compound & symmetry & functional & result \\
\hline
CsSn2VBr8 & #2 & r²SCAN with spin–orbit coupling & V orbital moment for magnetization along [−0.30 1 −0.45] -0.029 Bohr magnetons; V orbital moment for magnetization along [1 0.40 −0.02] -0.015 Bohr magnetons \\
AgCrZrS4 & #10 & r²SCAN with spin–orbit coupling & Cr orbital moment for magnetization along [−0.03 0 1] -0.018 Bohr magnetons; m_orb(Cr) for M ∥ b -0.019 Bohr magnetons \\
CrNi12Ga3 & P4/mmm & r²SCAN with spin–orbit coupling & Cr orbital magnetic moment (spin quantization axis along c) 0.005 Bohr magnetons; mL(Cr) with spins along the a direction 0.000 Bohr magnetons \\
BaMnGa2Ge & #123 & r²SCAN with spin–orbit coupling & Mn orbital magnetic moment (spin quantization axis along c) 0.014 Bohr magnetons; mL(Mn) with spins along the a direction 0.020 Bohr magnetons \\
Mg2CrPt9 & P4/mmm & r²SCAN with spin–orbit coupling & m_orb(Cr) for M ∥ b 0.075 Bohr magnetons; mL(Cr) with spins along the a direction 0.067 Bohr magnetons \\
Rh2PdPt3 & P4/mmm & r²SCAN with spin–orbit coupling & Rh orbital magnetic moment (spin quantization axis along c) 0.025 Bohr magnetons; mL(Rh) with spins along the a direction 0.027 Bohr magnetons \\
Rb2MnTeO6 & #163 & r²SCAN with spin–orbit coupling & Mn orbital magnetic moment (spin quantization axis along [1 0 −4]) -0.015 Bohr magnetons; Mn orbital moment for magnetization along [1 0 0.04] -0.016 Bohr magnetons \\
MnPd5In4 & #123 & r²SCAN with spin–orbit coupling & Mn orbital magnetic moment (spin quantization axis along c) 0.014 Bohr magnetons; mL(Mn) with spins along the a direction 0.010 Bohr magnetons \\
LaFeC2 & #38 & r²SCAN with spin–orbit coupling & Fe orbital moment for magnetization along [0 0.32 1] 0.044 Bohr magnetons; mL(Fe) with spins along the a direction 0.029 Bohr magnetons \\
Zr2Cr3Ru & Cmcm & r²SCAN with spin–orbit coupling & Zr orbital magnetic moment (spin quantization axis along c) -0.008 Bohr magnetons; mL(Zr) with spins along the a direction -0.009 Bohr magnetons \\
HfTiMn2 & #123 & r²SCAN with spin–orbit coupling & Hf orbital magnetic moment (spin quantization axis along c) -0.038 Bohr magnetons; Ti orbital magnetic moment (spin quantization axis along c) -0.030 Bohr magnetons; Hf orbital magnetic moment (spin quantization axis along [110]) -0.057 Bohr magnetons \\
NiPd6Sb & #12 & r²SCAN with spin–orbit coupling & Ni orbital moment for magnetization along [1 0 −0.93] 0.081 Bohr magnetons \\
NbV2S6 & #12 & r²SCAN with spin–orbit coupling & Nb orbital moment for magnetization along [0.14 0 1] -0.004 Bohr magnetons; V orbital moment for magnetization along [0.14 0 1] -0.022 Bohr magnetons \\
CrMnFe6 & #166 & r²SCAN with spin–orbit coupling & Mn orbital magnetic moment (spin quantization axis along c) -0.001 Bohr magnetons; mL(Cr) with spins along the a direction -0.017 Bohr magnetons; mL(Mn) with spins along the a direction 0.009 Bohr magnetons \\
Fe2MnGa & #139 & r²SCAN with spin–orbit coupling & Fe orbital magnetic moment (spin quantization axis along c) 0.050 Bohr magnetons; Mn orbital magnetic moment (spin quantization axis along c) 0.010 Bohr magnetons; Ga orbital magnetic moment (spin quantization axis along c) -0.002 Bohr magnetons; mL(Fe) with spins along the a direction 0.058 Bohr magnetons; mL(Mn) with spins along the a direction 0.017 Bohr magnetons; mL(Ga) with spins along the a direction 0.000 Bohr magnetons \\
LaCo2Zn2 & #12 & r²SCAN with spin–orbit coupling & Co orbital moment for magnetization along [1 0 −0.28] 0.067 Bohr magnetons; Zn orbital moment for magnetization along [1 0 −0.28] -0.002 Bohr magnetons; m_orb(Zn) for M ∥ b -0.002 Bohr magnetons \\
ScFe2B2C & #139 & r²SCAN with spin–orbit coupling & Fe orbital magnetic moment (spin quantization axis along c) 0.037 Bohr magnetons; mL(Fe) with spins along the a direction 0.042 Bohr magnetons \\
Sr4MnTiO8 & Cmmm & r²SCAN with spin–orbit coupling & Mn orbital moment for magnetization along [0.22 1 0] -0.015 Bohr magnetons; Mn orbital magnetic moment (spin quantization axis along c) -0.013 Bohr magnetons \\
MoMn2Ir & #44 & r²SCAN with spin–orbit coupling & mL(Mo) with spins along the a direction 0.036 Bohr magnetons; Mo orbital magnetic moment (spin quantization axis along c) 0.007 Bohr magnetons \\
V2Mn3Si & #65 & r²SCAN with spin–orbit coupling & mL(Si) with spins along the a direction -0.002 Bohr magnetons; m_orb(Si) for M ∥ b -0.002 Bohr magnetons \\
Ti3Mn4Si4 & Immm & r²SCAN with spin–orbit coupling & mL(Mn) with spins along the a direction 0.019 Bohr magnetons; m_orb(Mn) for M ∥ b 0.015 Bohr magnetons \\
CoNiPdPt & #119 & r²SCAN with spin–orbit coupling & mL(Pd) with spins along the a direction 0.015 Bohr magnetons \\
NbCoNi & Cmcm & r²SCAN with spin–orbit coupling & Co orbital moment for magnetization along [1 −0.06 0] 0.061 Bohr magnetons; Ni orbital moment for magnetization along [1 −0.06 0] 0.009 Bohr magnetons \\
TlMnO3 & #15 & r²SCAN with spin–orbit coupling & m_orb(Mn) for M ∥ b -0.014 Bohr magnetons; Mn orbital moment for magnetization along [0.38 0 1] -0.011 Bohr magnetons \\